Simulation summary

Formula  Space group  System  lab value  Functional  Result
Al2Mg3N4  C2/c  -  -  PBE+D3(BJ)  V/N 10.7 Å3/atom
Li2CaI4  P-42m  -  -  PET-OMAD-S (machine-learned potential)  V/N 38.4 Å3/atom
hexagonal BN  -  -3% uniaxial strain along [11-20]  unstrained BN (hexagonal, P63/mmc): band gap = 5.8 eV (298 K)  GW (G₀W₀@PBEsol)  computed band gap E_g 5.17 eV
Pt4GeSi  P-6m2  at 6 GPa  -  DFT (LDA)  N(E) within ~0.2 eV of E_F 0.470 states/eV per atom